DFT results

According to LAK on r²SCAN geometries, an O atom (bonded to 2 In and 1 Ga; to 3 In and 1 Ga without the defect; 2.39 Å from the defect) at interstitial H (charge -1; as a hydroxyl; nearest metals In at 2.5 Å, Zn at 2.7 Å, Zn at 2.7 Å, In at 3.6 Å and Ga at 3.6 Å) in low-density amorphous InGaZnO4 (4.75 g/cm³) (remark: such values missed their lab check; a learned potential made the glass; metals trap two of the electrons, and in HSE06 such forms are almost never as stable as charge +1; the sign means little, as η is near 1) has a nuclear quadrupole coupling constant C_Q of ¹⁷O of -3.15 MHz. At the HISS level, zirconium-site barium in monoclinic zirconium(IV) oxide (P21/c) (spin state with total moment 1 μB for defect charge +1 and 0 μB for defect charge 0) (remark: the same atoms are lower as another defect; such values missed their lab check) shows a PL band width W(0 K) for electron capture by the +1 state of 0.63 eV. According to r²SCAN ΔSCF on r²SCAN+rVV10 geometries, a W atom (in C6O5W; bonded to 6 C, and to Ga of the surface) of reacted W(CO)6 (split into C6O5W (on Ga and N) and O (on Ga)) on GaN(10-10) (clean surface) (θ = 1.01 nm⁻²) (remark: its lab check passed, but had no case like this; its calibration, in a metal, may not carry over; other products may be lower; less sure for a transition metal in a compound) has a W 4f7/2 binding energy (referenced to the vacuum level of the adsorbate-free surface, calibrated to one measured line) of 36.71 eV. At the HSE06 ΔSCF on r²SCAN geometries level, Ga on Ge's site next to interstitial O in diamond-cubic Ge (Fd-3m) (at the measured lattice, charge -1, atom: Ga with 4 Ge at 2.41 to 2.43 Å, part of the defect) (remark: such values missed their lab check, which had only other elements; one k-point can split like atoms by about 0.3 eV) shows a ΔEB(Ga 2p) relative to Ga_Ge (q = -1) of 0.03 eV.